Computed values

orthorhombic ZrVN2 (space group Pmma); WC (remark: doubtful: it includes the strain energy of another functional's geometry); formation energy per atom: -1.37 eV/atom